Calculated properties

r2SCAN meta-GGA run on orthorhombic Pd1 Pt1 Si2 (#31), 12 GPa finished: V/N = 14.1 Å³/atom
SevenNet-l3i5 (machine-learned potential) run on rhombohedral Li2 Nb1 S6 Ta1 (#146) finished: ΔH_f = -0.94 eV per atom
DFT-LDA run on rhombohedral Al1 Ga2 S6 Sc1 (#146) finished: elastic stiffness coefficient c13 = 64.42 GPa, elastic stiffness coefficient c33 = 149.8 GPa, elastic stiffness coefficient c44 = 31.87 GPa, Poisson's ratio (Voigt–Reuss–Hill average) = 0.337, longitudinal sound speed in the polycrystalline material = 6.249 km/s, transverse acoustic velocity v_T in polycrystalline form = 3.098 km/s
PET-MAD-S 1.6+D3(BJ) (machine-learned potential) run on monoclinic H8 Li3 N4 Na1 (#5), 3 GPa (remark: doubtful: it relaxed to a cell whose proportions differ from the given one's by over 8%; without LO-TO splitting) finished: highest-frequency Γ mode without LO–TO splitting = 3521 1/cm
SevenNet-l3i5 (machine-learned potential) run on trigonal Ge3 Si2 Sn1 (#156), uniaxial strain ε = -1% along [0001] finished: V/N = 24.1 Å³/atom
HSE06 hybrid DFT run on trigonal Cd3 S2 Te1 (#156) finished: computed energy band gap = 0.70 eV
MACE-MPA-0 (machine-learned potential) run on orthorhombic O8 Si3 Zr1 (#42) finished: ΔH_f = -3.00 eV per atom
DFT-LDA run on hexagonal B1 Ga1 N2 (#187) finished: V/N = 12.2 Å³/atom